Simulation summary

| Formula | Case | Theory | Remark | Fragmentation energy at 0 K [eV] |
|---|---|---|---|---|
| gas-phase dissociation RhCp(CO)(SMe2)⁺ → Rh(CO)(SMe2)⁺ + Cp | - | ωB97M-V//ωB97X-D3(BJ) | not checked against measurements; a ground state's spin is unsure | 3.72 |
| unimolecular gas-phase decomposition of the rearranged CFClI2 monocation to CFClI⁺ + I | - | ωB97M-V//ωB97X-D3(BJ) | not checked against measurements | 0.26 |
| gas-phase dissociation AlMe(iBu)⁺ → Al(iBu)⁺ + CH3 | - | ωB97M-V//ωB97X-D3(BJ) | not checked against measurements | 3.37 |
| gas-phase fragmentation of TaO2I⁺ to I⁺ and neutral TaO2 | - | ωB97M-V//ωB97X-D3(BJ) | not checked against measurements; includes a large, rough spin-orbit shift | 3.68 |
| IrO2Cl2⁻(g) → IrO2Cl(g) + Cl⁻(g) | - | ωB97M-V//ωB97X-D3(BJ) | not checked against measurements; unsure, as CCSD(T) disagrees | 2.02 |
| gas-phase dissociation AlMe(Me-amd)⁺ → AlMe + Me-amd⁺ (rearranged) | Me-amd: N,N'-dimethylacetamidinato | ωB97M-V//ωB97X-D3(BJ) | not checked against measurements | 6.63 |
| gas-phase dissociation MoMeF⁺ → MoF + CH3⁺ | - | ωB97M-V//ωB97X-D3(BJ) | not checked against measurements | 4.24 |
| the gas-phase dissociation GaH⁺ → Ga⁺ + H | - | ωB97M-V//ωB97X-D3(BJ) | not checked against measurements | 0.26 |
| gas-phase dissociation BCl2(NHtBu)⁻ → BCl2⁻ + NHtBu | - | ωB97M-V//ωB97X-D3(BJ) | not checked against measurements; the ion is at best metastable; a dipole-bound anion wouldn't show in this basis | 3.53 |
| the gas-phase dissociation Ge2H6⁺ → GeH2(GeH3)⁺ + H | - | ωB97M-V//ωB97X-D3(BJ) | not checked against measurements | 1.58 |
| gas-phase dissociation GeEtCl3⁺ → GeCl3⁺ + C2H5 | - | ωB97M-V//ωB97X-D3(BJ) | not checked against measurements | 1.59 |
| gas-phase dissociation IrCp(CO)(CNMe)⁻ → IrCp(CNMe)⁻ + CO | CNMe: methyl isocyanide | ωB97M-V//ωB97X-D3(BJ) | not checked against measurements; the ion is at best metastable; a dipole-bound anion wouldn't show in this basis | 1.37 |
| gas-phase fragmentation reaction [W(CO)5(N2)]⁺ → [N2]⁺ + W(CO)5 | - | ωB97M-V//ωB97X-D3(BJ) | not checked against measurements; far from the other functionals | 9.12 |
| gas-phase fragmentation of GeH2(NH2)⁺ to H⁺ and neutral GeH(NH2) | - | ωB97M-V//ωB97X-D3(BJ) | not checked against measurements | 8.28 |
| gas-phase dissociation W(CO)4(SMe2)⁻ → W(CO)4⁻ + Me2S | - | ωB97M-V//ωB97X-D3(BJ) | not checked against measurements | 1.16 |
| the gas-phase dissociation Pt(CO)2(SMe2)⁻ → Pt(CO)2⁻ + Me2S | - | ωB97M-V//ωB97X-D3(BJ) | not checked against measurements | 0.23 |
| gas-phase dissociation of the weakly bound complex CHF2CHF2⁻ into CHF2CF2 and H⁻ | parent molecule: 1,1,2,2-tetrafluoroethane | ωB97M-V//ωB97X-D3(BJ) | not checked against measurements; the ion is at best metastable | 3.11 |
| gas-phase dissociation Mo(C4H6)(CO)4⁻ (rearranged) → Mo(C4H6)(CO)3⁻ + CO | ligand: butadiene | ωB97M-V//ωB97X-D3(BJ) | not checked against measurements | 0.39 |
| the gas-phase dissociation NiCp(OH)⁻ → Ni(OH)⁻ + Cp | - | ωB97M-V//ωB97X-D3(BJ) | not checked against measurements; the double hybrid and the other functionals disagree; a ground state's spin is unsure | 3.51 |
| MoHF3⁻(g) → MoHF2(g) + F⁻(g) | - | ωB97M-V//ωB97X-D3(BJ) | not checked against measurements | 3.33 |
| unimolecular decomposition of the free HOCl cation to H + ClO⁺ | - | ωB97M-V//ωB97X-D3(BJ) | not checked against measurements | 3.84 |
| Br loss from gas-phase TeO2Br2⁺ to give rearranged TeO2Br⁺ | - | ωB97M-V//ωB97X-D3(BJ) | not checked against measurements | 0.30 |
| gas-phase fragmentation reaction [HOCO]⁺ → [OH]⁺ + CO | parent molecule: hydroxyformyl radical | ωB97M-V//ωB97X-D3(BJ) | not checked against measurements | 6.03 |
| Si2H4⁻(g) → Si2H3(g) + H⁻(g) | parent molecule: disilene | ωB97M-V//ωB97X-D3(BJ) | not checked against measurements | 3.71 |